Computed values

r2SCAN+rVV10 with HSE06 band edges run on tetragonal MgZnSe2 (P-4m2), O dopant on a Se site, ordered phase of the alloy finished: only stable charge state q = 0.00 e
DFT-HSE06 run on rhombohedral YOF, Li in an interstitial position (remark: the carriers may be the host's own; a lower state may be missing; a further charge may be stable; this method missed its lab check) finished: only stable charge state q = 1 e
r2SCAN+rVV10 with HSE06 band edges run on cubic In3AlAs4 (P-43m), Gd dopant on an Al site, ordered phase of the alloy finished: only stable charge state q = 0.00 e
DD-RSH-CAM run on tetragonal PbTiO3 (P4mm), Ca on Pb's site finished: only stable charge state q = 0.00 e
r2SCAN with HSE06 band edges run on zinc-blende ZnS (F-43m), Ca on Zn's site finished: only stable charge state q = 0.00 e
r2SCAN with HSE06 band edges run on rhombohedral LiNbO3 (R3c), Ta dopant on a Nb site (remark: a further charge may be stable) finished: only stable charge state q = 0.00 e
DD-RSH-CAM run on tetragonal GaAlSb2 (P-4m2), Pt in an interstitial position, ordered phase of the alloy (remark: a lower state may be missing; a further charge may be stable; this method missed its lab check) finished: only stable charge state q = 0.00 e
DD-RSH-CAM run on InAl3As4 (P-43m), Er on Al's site, an ordered alloy finished: only stable charge state q = 0.00 e